| compound | symmetry | system | functional | result |
|---|---|---|---|---|
| KGeSb | P3m1, trigonal | - | PBEsol | lowest q = 0 optical phonon frequency ν_opt (minus sign if imaginary) 87.34 cm⁻¹ |
| cubic Mg₂Si | - | uniaxial [111] strain of +2% | r2SCAN | strain energy E_s 2.993 meV/atom; uniaxial stress σ (positive in tension) 2.237 GPa |
| AlTlPAs | P4̄m2, tetragonal | - | r2SCAN | density 5.605 g/cm3; average nearest-neighbour interatomic distance 2.480 Å; a 4.125 Å; cell length c 11.74 Å; Tl-site bond length averaged over the 4 nearest neighbours 2.634 Å |
| BiBaSe₃ | C2/m, monoclinic | - | PBEsol | lowest q = 0 optical phonon frequency ν_opt (minus sign if imaginary) 36.09 cm⁻¹ |